Simulation summary

Task: estimate the r²SCAN on HSE06 geometries result for S on O's site next to Y on Hf's site in monoclinic HfO2 (P21/c) (charge 0, spin 1/2, on the O site with 3 Hf at a mean 2.08 Å, about C1 symmetry, nucleus: S with 2 O at 2.35 to 2.56 Å, 3 Hf at 2.44 to 2.76 Å and 1 Y at 2.90 Å, part of the defect and with the most spin) (remark: this charge is never the stable one; the isotropic part lacks core polarization).
Answer: A_iso(³³S) 52.1 MHz and anisotropic ³³S hyperfine parameter b (A∥ = a + 2b) 57.3 MHz

Task: estimate the r²SCAN on HSE06 geometries result for S_O in β-gallium(III) oxide (C2/m, no. 12) (charge +1, spin 1/2, on the O site with 3 Ga at a mean 1.91 Å, about C1 symmetry, nucleus: S with 3 Ga at 2.22 to 2.46 Å and 1 O at 2.54 Å, part of the defect and with the most spin) (remark: this charge is never the stable one; the isotropic part lacks core polarization).
Answer: A_iso(³³S) 85.9 MHz and anisotropic ³³S hyperfine parameter b (A∥ = a + 2b) 54.2 MHz

Q: What does PBEsol on HSE06 geometries give for the Mg_Si–S_C pair in 4H-silicon carbide (4H polytype, charge +1, spin 1/2, on the quasi-cubic site of C and the quasi-cubic site of Si, about C1 symmetry, nucleus: S with 3 Si at 2.16 to 2.17 Å and 1 Mg at 2.36 Å, part of the defect, 3.29 Å from the atom with the most spin) (remark: the isotropic part lacks core polarization)?
A: The A_iso(³³S) is -2.48 MHz and the anisotropic ³³S hyperfine parameter b (A∥ = a + 2b) is 0.51 MHz.